Simulation summary

* BaAg2Te2 (Pnma), (001) surface, top layer Te, then Ag: r²SCAN+rVV10 occupied surface-state energy relative to the VBM 0.52 eV, mean tensile surface stress (τ_11 + τ_22)/2 -0.1 N/m
* ordered SrSe0.75S0.25 (R-3m), substitutional Cr impurity at the Sr site: DFT-HSE06 (0/+1) defect level above the top of the valence band 1.03 eV, (0/+1) defect level below the bottom of the conduction band 2.07 eV, (−1/0) defect level above the top of the valence band 2.40 eV, (−1/0) defect level below the bottom of the conduction band 0.69 eV
* La3AgO6 (P2/m), substitutional Mg impurity at the La site, 2n site at (0.39, 0.5, 0.23), chemical potentials fixed by the decomposition phases: r²SCAN with HSE06 band edges E_form (E_F at midgap) 2.25 eV
* Sr2Au3InGe4 (P-4m2), (001) surface, top layer Ge, then AuIn: DFT-r2SCAN work function φ 4.69 eV
* calcite-type InBO3 (R-3c), interstitial H: DD-RSH-CAM (−1/+1) defect level above the top of the valence band 5.43 eV, (−1/+1) defect level below the bottom of the conduction band 0.96 eV
* monoclinic HfO2 (P21/c), La on Hf's site next to Lu on Hf's site: DFT-HSE06 metastable (−2/−1) defect level above the top of the valence band 1.07 eV, metastable (−2/−1) defect level below the bottom of the conduction band 4.62 eV
* Cu2SiS3 (Cmc21), vacancy-mediated Cu self-diffusion, ion charge: 1, path: the easiest that leads in all three directions: r²SCAN on a learned potential's paths 3D migration barrier 0.72 eV
* ordered HfTe0.5Se1.5 (P-3m1): r²SCAN+rVV10 formation energy -1.39 eV per atom
* Sn2S3 (P21/m), (100) surface, top layer S, then Sn (out of SnS) and SnS, from the bulk band edges: DFT-HSE06 VBM depth below vacuum 5.47 eV; vs experiment: Sn2S3 (Pnma): ionisation energy 4.66 eV (single crystal, 300 K, XPS)
* C8H4ClN2OTl (P21/c), (011) surface, top layer N (out of ON), then half a layer of C, TlCl, O, O (out of ON) and C, from the bulk band edges: DFT-HSE06 VBM depth below vacuum 5.65 eV
* CuAl2-type Zr2Ni, (101) surface, top layer Zr, then Ni: DFT-r2SCAN work function φ 3.52 eV
* C4H8Cl2NpO3 (C2/c), (110) surface, top layer H (out of HC), then H, C, half a layer of H, half a layer of C, half a layer of H, C, O, C (out of HC) and O, from the bulk band edges: r²SCAN+rVV10 conduction band minimum below the vacuum level 4.71 eV